DFT-HSE06 run on alpha-Al2O3, point defect Pt_Al, charge -1, spin 1, about C3 symmetry, nucleus: O with 3 Al at 1.81 to 1.95 Å and 1 Pt at 2.22 Å, 2.22 Å from the atom with the most spin, mean of 3 alike finished: isotropic part of the ¹⁷O hyperfine tensor = -39.8 MHz, anisotropic ¹⁷O hyperfine coupling constant b (A∥ = a + 2b) = -9.26 MHz, e²qQ/h for ¹⁷O = 2.21 MHz, η_EFG = 0.62, N↑ − N↓ in the atom's Voronoi cell = 0.104 electrons, s-projected spin magnetization within the atom's PAW sphere = 0.009 electrons
r2SCAN on HSE06 geometries run on monoclinic HfO2, point defect Se_O, charge -1, spin 1/2, on the O site with 3 Hf at a mean 2.08 Å, about C1 symmetry, nucleus: O with 4 Hf at 2.13 to 2.27 Å, 2.13 Å from the atom with the most spin (remark: in a test radical the isotropic part was over 25% off the all-electron value) finished: isotropic part of the ¹⁷O hyperfine tensor = -3.83 MHz, anisotropic ¹⁷O hyperfine coupling constant b (A∥ = a + 2b) = -5.96 MHz
DD-PBE0 on HSE06 geometries run on baddeleyite (ZrO2), Sc_Zr–Ga_Zr complex, charge -1, spin 1/2, about C1 symmetry, nucleus: O with 1 Ga at 2.11 Å, 1 Zr at 2.28 Å and 1 Sc at 2.29 Å, with the most spin (remark: this charge is never the stable one) finished: isotropic part of the ¹⁷O hyperfine tensor = -44.5 MHz, anisotropic ¹⁷O hyperfine coupling constant b (A∥ = a + 2b) = -129 MHz, e²qQ/h for ¹⁷O = -14.6 MHz, N↑ − N↓ in the atom's Voronoi cell = 0.891 electrons